Computed values

| compound | case | method | remark | result |
|---|---|---|---|---|
| Si-I | S_Si–N_i complex, charge +1, Cs symmetry, local vibrational mode: the 3rd highest of 3, mostly of atoms other than the defect's N and S | HSE06 at r²SCAN's lattice | - | harmonic mode frequency ω (64-site supercell, Brillouin zone sampled at one point) 612 cm-1 |
| m-HfO2 | H_i–O_i complex, charge +1, at a 3-fold site of O, C1 symmetry, local vibrational mode: the 4th highest of 4, a bend or wag of H across its bond to O | r2SCAN | may lie within the host's longitudinal optical band | ν_harm 834 cm-1; harmonic vibrational frequency with ¹⁸O substituted for ¹⁶O at an O site 0.97 Å from the defect H atom 832 cm-1 |
| β-Si3N4(0001) with 6.0 NH2/nm² and 6.0 NH/nm² | band of the antisymmetric deformation of CH3 bonded to N (4 modes per cell) at the reacting site after the step N-H* + SiMe2(NMe2)2 → N-SiMe2(NMe2)* + HNMe2, 1.5 nm² per periodic cell | r²SCAN+rVV10 | such values missed their lab check in r2SCAN+rVV10; the product may have lower forms | intensity-weighted average harmonic wavenumber 1487 cm-1; harmonic wavenumber ν̃ of the deuterated analogue (D instead of H) 1069 cm-1 |
| amorphous SiO2 with 4.1 OH per nm² | band of the Si-O stretch of OH bonded to Si (mixed with the motion of the slab's own bonds; 3 modes per cell) at the reacting site before the step O-H* + SiH3(NiPr2) → O-SiH3* + HNiPr2, 1.5 nm² cell | PBEsol | such values missed their lab check in r2SCAN+rVV10; one small patch, and a learned potential made the glass | intensity-weighted average harmonic wavenumber 956 cm-1 |
| hydroxylated α-Al2O3(0001) surface with 15.3 bridging OH groups per nm² | band of the bend of CH bonded to two C (mixed with the C-C stretch of CH bonded to two C; bend of OH bonded to two Al and Hf; the 2nd highest in wavenumber of 7 such; one mode per cell) at the reacting site after the step O-H* + Hf(MeCp)2Me(OMe) → O-Hf(MeCp)2(OMe)* + CH4, 1.4 nm² per periodic cell | r²SCAN+rVV10 | such values missed their lab check in r2SCAN+rVV10; the product may have lower forms | ν̃_harm 1140 cm-1 |